DFT results

r2SCAN+rVV10 gives the (110) surface plane of tetragonal Ru₂Al₃ in I4/mmm, no. 139 (8.7 Å film) (remark: doubtful: it includes the strain energy of another functional's geometry) a surface energy σ of 2.46 J/m2.
DFT-PBEsol predicts that the (101̄0) surface plane of rhombohedral YAgAl₄Ge₂ in R3̄m, no. 166 (6.1 Å film) has a surface energy σ of 1.25 J/m2.
DFT (r2SCAN) predicts that the (100) surface plane of monoclinic Au₂Ag₃Zn₆ in C2/m, no. 12 (12.5 Å film) has a surface energy σ of 0.77 J/m2.
In the lab, Y2O3 (cubic, Ia-3) shows a mean surface energy of 1.66 J/m² (surface enthalpy). optB86b-vdW gives the (101̄1) surface plane of A-type Y₂O₃ in P3̄m1, no. 164 (22.1 Å film) (remark: doubtful: it includes the strain energy of another functional's geometry) a surface energy σ of 2.20 J/m2.